DFT results

[r²SCAN+U] PtFe2Ba3O9 (#186): mean Bader basin volume (Ba) = 21.3 Å³, mean Bader basin volume (Fe) = 7.1 Å³, mean Bader basin volume (Pt) = 11.7 Å³, mean Bader basin volume (O) = 12.1 Å³
[r²SCAN+U+rVV10] V3SI7 (#8): mean Bader basin volume (V) = 11.4 Å³, mean Bader basin volume (S) = 29.9 Å³, mean Bader basin volume (I) = 41.0 Å³
[DFT-r2SCAN] GaScCa2O (#123): mean Bader basin volume (Ca) = 13.7 Å³, mean Bader basin volume (Sc) = 14.7 Å³, mean Bader basin volume (Ga) = 41.9 Å³, mean Bader basin volume (O) = 14.0 Å³
[DFT-r2SCAN] AlMoHf6 (#139): mean Bader basin volume (Hf) = 19.8 Å³, mean Bader basin volume (Mo) = 23.9 Å³, mean Bader basin volume (Al) = 19.5 Å³